First-principles data

Formula & Space group & Method & Remark & ΔH_mix relative to Ca5MgS6 (C2/m) and Ca5MgTe6 (C2/m) [meV per atom] \\
\hline
monoclinic Ca5MgTe4S2 & No. 12 & HSE06 & doubtful: it includes the strain energy of another functional's geometry & 50.39 \\